First-principles data

Cd6SeTe5 (#156) | LDA | calculated smallest direct gap: 0.279 eV
Br (#12), pressurized to 2 GPa | HISS | calculated smallest direct gap: 1.591 eV
Ru2Al3 (#139), uniaxial [100] strain of +1.5% | HSEsol | density of states within about 0.2 eV of the Fermi level: 0.187 states/eV per atom
LaClAt2 (#160) | DSH | calculated smallest direct gap: 3.536 eV
Sr2V2O7 (Cmcm), on the lattice of Sr2Ta2O7 | r²SCAN (remark: doubtful) | hole mass (harmonic mean over directions): 2.695 m_e
CuHg2InSe4 (#8) | PET-OMAD-S (machine-learned potential) | volume: 26.3 Å³/atom
Mg4RhCd2Ag (#166) | r²SCAN | formation energy: -0.24 eV/atom
In4Al3P5As2 (R3m), +3% uniaxial strain along [11-20] | HSE06 | volume: 24.4 Å³/atom